We ran PET-MAD-S 1.6 (machine-learned potential) on Rb₂CaCl₂I₂ (I4/mmm, tetragonal) and found that its Hill-averaged shear modulus G_H is 8.64 GPa, its VRH-averaged elastic modulus E is 21.96 GPa, its single-crystal elastic constant C11 is 42.08 GPa, its single-crystal elastic constant C12 is 9.27 GPa, its single-crystal elastic constant C13 is 4.83 GPa and its single-crystal elastic constant C33 is 26.56 GPa. When TaW₅As₆ (Amm2, orthorhombic) is calculated with PET-OMAD-S (machine-learned potential), the Hill-averaged shear modulus G_H is 82.17 GPa, the VRH-averaged elastic modulus E is 217.0 GPa, the maximum zone-centre phonon frequency ω_max of the modelled cell is 320.1 cm^-1, the excess enthalpy over a mechanical mixture of Cmcm WAs and Cmcm TaAs is 15.21 meV atom⁻¹, the ν_VRH is 0.321 and the polycrystalline longitudinal elastic wave velocity v_l is 4.790 km s⁻¹. When Sr2NH (Fd-3m) is calculated with LDA, the Hill-averaged shear modulus G_H is 38.45 GPa, the VRH-averaged elastic modulus E is 92.63 GPa, the single-crystal elastic constant C11 is 104.8 GPa, the single-crystal elastic constant C12 is 25.96 GPa, the single-crystal elastic constant C44 is 37.82 GPa and the ν_VRH is 0.204. We ran PET-OMat-S (machine-learned potential) on Sc₆ZnSe₅ (C2/m, monoclinic) and found that its Hill-averaged shear modulus G_H is 41.84 GPa, its VRH-averaged elastic modulus E is 105.3 GPa, its ν_VRH is 0.258, its polycrystalline longitudinal elastic wave velocity v_l is 5.125 km s⁻¹, its transverse elastic wave velocity in the polycrystal is 2.926 km s⁻¹ and its Debye characteristic temperature from elastic data is 352.7 K. We ran MACE-MPA-0 (machine-learned potential) on Hf₂MoPtSi₂ (Pmc2₁, orthorhombic) and found that its Hill-averaged shear modulus G_H is 80.73 GPa, its VRH-averaged elastic modulus E is 211.6 GPa, its ν_VRH is 0.311, its polycrystalline longitudinal elastic wave velocity v_l is 4.979 km s⁻¹, its transverse elastic wave velocity in the polycrystal is 2.610 km s⁻¹ and its Debye characteristic temperature from elastic data is 341.8 K. When Ga2STe2 (Cm) is calculated with PET-OMat-S (machine-learned potential), the Hill-averaged shear modulus G_H is 15.50 GPa, the VRH-averaged elastic modulus E is 37.28 GPa, the ν_VRH is 0.202, the polycrystalline longitudinal elastic wave velocity v_l is 2.973 km s⁻¹, the transverse elastic wave velocity in the polycrystal is 1.816 km s⁻¹ and the Debye characteristic temperature from elastic data is 191.8 K. When CsVSSe₂ (P1̄, triclinic) is calculated with PET-OMat-S (machine-learned potential), the Hill-averaged shear modulus G_H is 8.10 GPa, the VRH-averaged elastic modulus E is 20.97 GPa, the ν_VRH is 0.295, the polycrystalline longitudinal elastic wave velocity v_l is 2.648 km s⁻¹, the transverse elastic wave velocity in the polycrystal is 1.429 km s⁻¹ and the Debye characteristic temperature from elastic data is 150.7 K. We ran PET-OMat-S (machine-learned potential) on Ti₂ZnAl (P4/mmm, tetragonal) and found that its Hill-averaged shear modulus G_H is 52.43 GPa, its VRH-averaged elastic modulus E is 134.9 GPa, its single-crystal elastic constant C11 is 149.0 GPa, its single-crystal elastic constant C12 is 78.43 GPa, its single-crystal elastic constant C13 is 87.15 GPa and its single-crystal elastic constant C33 is 146.7 GPa. We ran SevenNet-l3i5 (machine-learned potential) on Pd₂Si (P4/nmm, tetragonal) and found that its Hill-averaged shear modulus G_H is 28.54 GPa, its VRH-averaged elastic modulus E is 81.31 GPa, its single-crystal elastic constant C11 is 206.6 GPa, its single-crystal elastic constant C12 is 161.4 GPa, its single-crystal elastic constant C13 is 145.0 GPa and its single-crystal elastic constant C33 is 320.3 GPa. We ran PET-OMAD-S (machine-learned potential) on SrCa3Ru2Ga2 (Cm) and found that its Hill-averaged shear modulus G_H is 19.04 GPa, its VRH-averaged elastic modulus E is 49.20 GPa, its maximum zone-centre phonon frequency ω_max of the modelled cell is 269.2 cm^-1, its excess enthalpy over a mechanical mixture of R3m Sr₂RuGa and R3m Ca₂RuGa is -1.016 meV atom⁻¹, its ν_VRH is 0.292 and its polycrystalline longitudinal elastic wave velocity v_l is 4.054 km s⁻¹. When Nb₂Co₂SiGe (P4̄m2, tetragonal) is calculated with r²SCAN, the Hill-averaged shear modulus G_H is 113.8 GPa, the VRH-averaged elastic modulus E is 287.5 GPa, the excess enthalpy over a mechanical mixture of F4̄3m NbCoGe and F4̄3m NbCoSi is 0.433 meV atom⁻¹, the ν_VRH is 0.264, the polycrystalline longitudinal elastic wave velocity v_l is 6.865 km s⁻¹ and the transverse elastic wave velocity in the polycrystal is 3.890 km s⁻¹. We ran MACE-MPA-0 (machine-learned potential) on CsGaBiH (P3m1) and found that its Hill-averaged shear modulus G_H is 11.65 GPa, its VRH-averaged elastic modulus E is 30.02 GPa, its single-crystal elastic constant C11 is 46.67 GPa, its single-crystal elastic constant C12 is 18.19 GPa, its single-crystal elastic constant C13 is 15.61 GPa and its single-crystal elastic constant C33 is 28.39 GPa. We ran MACE-MPA-0+D3(BJ) (machine-learned potential) on Li₂AgI₃ (Cmc2₁, orthorhombic) and found that its Hill-averaged shear modulus G_H is 3.77 GPa, its VRH-averaged elastic modulus E is 10.65 GPa, its maximum zone-centre phonon frequency ω_max of the modelled cell is 307.8 cm^-1, its excess enthalpy over a mechanical mixture of P63mc AgI and P63mc LiI is 3.846 meV atom⁻¹, its ν_VRH is 0.414 and its polycrystalline longitudinal elastic wave velocity v_l is 2.445 km s⁻¹. We ran PET-OMat-S (machine-learned potential) on Yb₂Ni₄SnPb (P4/mmm, tetragonal) and found that its Hill-averaged shear modulus G_H is 27.84 GPa, its VRH-averaged elastic modulus E is 75.82 GPa, its maximum zone-centre phonon frequency ω_max of the modelled cell is 155.0 cm^-1, its ν_VRH is 0.362, its polycrystalline longitudinal elastic wave velocity v_l is 3.446 km s⁻¹ and its transverse elastic wave velocity in the polycrystal is 1.603 km s⁻¹. When Hf2TiSnS8 (C2/m) is calculated with MACE-MPA-0+D3(BJ) (machine-learned potential), the Hill-averaged shear modulus G_H is 26.84 GPa, the VRH-averaged elastic modulus E is 67.33 GPa and the ν_VRH is 0.254. When Bi6O8S (R-3) is calculated with GGA-PBEsol, the Hill-averaged shear modulus G_H is 24.46 GPa, the VRH-averaged elastic modulus E is 58.69 GPa, the single-crystal elastic constant C11 is 79.34 GPa and the single-crystal elastic constant C12 is 12.28 GPa. When Tl₃Al₃Se₄Te₂ (Cm, monoclinic) is calculated with PET-OMAD-S+D3(BJ) (machine-learned potential), the Hill-averaged shear modulus G_H is 16.25 GPa, the VRH-averaged elastic modulus E is 41.90 GPa, the maximum zone-centre phonon frequency ω_max of the modelled cell is 424.0 cm^-1 and the ν_VRH is 0.290. When wolframite-type GaTaO₄ is calculated with SevenNet-l3i5+D3(BJ) (machine-learned potential), the Hill-averaged shear modulus G_H is 76.40 GPa, the VRH-averaged elastic modulus E is 203.2 GPa and the ν_VRH is 0.330. We ran PET-OMat-S (machine-learned potential) on Nb₂W₂Mo₃ (C2/m, monoclinic) and found that its Hill-averaged shear modulus G_H is 94.75 GPa, its VRH-averaged elastic modulus E is 251.3 GPa, its ν_VRH is 0.326, its polycrystalline longitudinal elastic wave velocity v_l is 5.516 km s⁻¹, its transverse elastic wave velocity in the polycrystal is 2.801 km s⁻¹ and its Debye characteristic temperature from elastic data is 366.9 K. We ran MACE-MPA-0 (machine-learned potential) on Ag₃Al₄ (R3̄m, rhombohedral) and found that its Hill-averaged shear modulus G_H is 26.83 GPa, its VRH-averaged elastic modulus E is 72.77 GPa, its single-crystal elastic constant C11 is 106.8 GPa, its single-crystal elastic constant C12 is 67.41 GPa, its single-crystal elastic constant C13 is 64.59 GPa and its single-crystal elastic constant C33 is 163.7 GPa. We ran GGA-PBEsol on ScAuSnS₄ (Imma, orthorhombic) and found that its Hill-averaged shear modulus G_H is 23.15 GPa, its VRH-averaged elastic modulus E is 63.49 GPa, its maximum zone-centre phonon frequency ω_max of the modelled cell is 365.8 cm^-1, its ν_VRH is 0.371, its polycrystalline longitudinal elastic wave velocity v_l is 4.567 km s⁻¹ and its transverse elastic wave velocity in the polycrystal is 2.068 km s⁻¹. When KNaTa₂S₆ (Cm, monoclinic) is calculated with GGA-PBEsol, the Hill-averaged shear modulus G_H is 17.47 GPa, the VRH-averaged elastic modulus E is 45.04 GPa, the maximum zone-centre phonon frequency ω_max of the modelled cell is 451.8 cm^-1, the ν_VRH is 0.289, the polycrystalline longitudinal elastic wave velocity v_l is 3.573 km s⁻¹ and the transverse elastic wave velocity in the polycrystal is 1.946 km s⁻¹. When Ag₃InGa₂Se₆ (C2/m, monoclinic) is calculated with PET-OMAD-S (machine-learned potential), the Hill-averaged shear modulus G_H is 22.42 GPa, the VRH-averaged elastic modulus E is 60.91 GPa, the maximum zone-centre phonon frequency ω_max of the modelled cell is 181.4 cm^-1, the excess enthalpy over a mechanical mixture of R3̄m AgInSe₂ and R3̄m AgGaSe₂ is 4.964 meV atom⁻¹, the ν_VRH is 0.358 and the polycrystalline longitudinal elastic wave velocity v_l is 3.769 km s⁻¹. When LiCdI₃ (C2/m, monoclinic) is calculated with PET-MAD-S 1.6+D3(BJ) (machine-learned potential), the Hill-averaged shear modulus G_H is 4.30 GPa, the VRH-averaged elastic modulus E is 11.55 GPa and the ν_VRH is 0.344.